DFT (PBEsol) predicts that CsCl-type RhMg in Pm-3m (remark: doubtful) has a Fermi velocity averaged over the Fermi surface of 5.851 10⁵ m/s.
PET-OMAD-S (machine-learned potential) gives Hg3 Se2 Te3 Zn2 in R3m a G_Hill of 15.31 GPa, a Young's modulus E in the Hill approximation of 41.36 GPa, an elastic constant C11 of 67.51 GPa, an elastic constant C12 of 32.80 GPa, an elastic constant C13 of 33.40 GPa and an elastic constant C33 of 84.32 GPa.